Mo4Se7S, nanosheet, biaxial in-plane strain ε = +2% / GFN1-xTB (tight binding) / hole mass (harmonic mean over directions): 1.607 m_e / energy relative to the unstrained cell: 7.533 meV/atom / mean in-plane stress, positive in tension: 1.798 N/m
HfSi2O6 (space group C222), P = 12 GPa / DFT-PBEsol / hole mass (harmonic mean over directions): 2.124 m_e
TiSiC2 (space group P3m1) / DFT-PBE / hole mass (harmonic mean over directions): 0.689 m_e / shear modulus (Hill average): 82.13 GPa / Young's modulus (Hill average): 214.1 GPa / elastic constant C11: 334.4 GPa / elastic constant C12: 103.3 GPa
Al2CS (space group R3m) / r2SCAN+D3(BJ) / hole mass (harmonic mean over directions): 0.504 m_e